Calculated properties

Within r2SCAN, GaAlNi3W (P4mm, no. 99) is found to have a ΔHf of -0.31 eV atom⁻¹.